Calculated properties

DFT-LDA predicts that tetragonal Fe4 Ru1 Ti5 (P4/mmm, No. 123) (remark: doubtful: it includes the strain energy of another functional's geometry) has a formation energy from the elements of -0.55 eV/atom.